{"compound": "CuInSi2O6", "space_group": "R3, #146", "system": "+0.5% biaxial strain in the (0001) plane", "method": "HLE17", "calculated band gap [eV]": 0.92}